Simulation summary

Compound & Space group & Case & Method & Remark & Formation energy E_f [eV] \\
\hline
AlAsIn₃P₃ & Cm & neutral In-on-Al antisite (In_Al) (next to 3 As and 1 P), 32-atom cell, μi = μi(pure element) & DFT (LDA) & doubtful: it includes the strain energy of another functional's geometry & 0.6 \\
AuSbSe₃Sr & P2₁/m & neutral Sb vacancy (V_Sb), 24-atom cell, μi = μi(pure element) & DFT-r2SCAN & - & 2.2 \\
AgInPd₂Sc₄ & R-3m & neutral Pd vacancy (V_Pd), 32-atom cell, μi = μi(pure element) & DFT-PBEsol & - & 2.6 \\
Pd2AuIn & P4/mmm & neutral C interstitial, 32-atom cell, from the pure elements & DFT-HSE06 & doubtful: it includes the strain energy of another functional's geometry & 3.7 \\